First-principles data

With r2SCAN with HSE06 band edges, we obtain for O-site F in Sr4Nb2O9 [P6_3/m] (Wyckoff site 6h, x = 0.45, y = 0.04, z = 0.25) a transition level ε(1+/0) measured down from the CBM of 1.02 eV and a transition level ε(0/1−) measured down from the CBM of 0.63 eV.

Calculations on the 193Ir Mössbauer parameters of Sc2Ir2O7 [Fd-3m] with r2SCAN yield an Ir quadrupole splitting of -1.00 mm/s, a V_zz at the Ir nucleus of -6.51 ×10²¹ V/m² and an asymmetry parameter of the electric field gradient at Ir of 0.00.